Computed values

With r²SCAN, we obtain for SrSb [P63/mmc, No. 194] a density of 4.64 g/cm³, an energy above competing phases of -17 meV/atom and a cohesive energy of 3.34 eV/atom.